Simulation summary

Crystal, System, Theory, Remark, Result
amorphous oxide of In and Zn in the atomic ratio 1:5, "Zn atom (bonded to 4 O; to 5 O without the defect; 2.50 Å from the defect) at an O vacancy (charge 0; the missing O was bonded to 4 Zn; nearest metals Zn at 1.6 Å, Zn at 1.7 Å, Zn at 1.8 Å, Zn at 2.5 Å and In at 3.0 Å)", LAK on r²SCAN geometries, such values missed their lab check; a learned potential made the glass; it may ionize in a larger cell, ⁶⁷Zn NMR quadrupolar coupling parameter C_Q -19.5 MHz
amorphous oxide of Ga and Zn in the atomic ratio 1:2, "Zn atom (bonded to 4 O; 3.65 Å from the defect) at an O vacancy holding one H (charge +1; as H on metal; the missing O was bonded to 1 Ga and 2 Zn; nearest metals Ga at 1.8 Å, Zn at 1.9 Å, Zn at 2.4 Å, Zn at 3.3 Å and Zn at 3.4 Å)", DFT (r2SCAN), "such values missed their lab check; a learned potential made the glass; the sign means little, as η is near 1", ⁶⁷Zn NMR quadrupolar coupling parameter C_Q 23.6 MHz; asymmetry parameter η of the electric field gradient tensor 0.91
amorphous oxide of Ga and Zn in the atomic ratio 1:5, "Zn atom (bonded to 4 O at 1.95 to 1.99 Å) (the lower in coupling of 2 such), defect-free, quenched sample 7", DFT (r2SCAN), such values missed their lab check; a learned potential made the glass, ⁶⁷Zn NMR quadrupolar coupling parameter C_Q 13.2 MHz; asymmetry parameter η of the electric field gradient tensor 0.68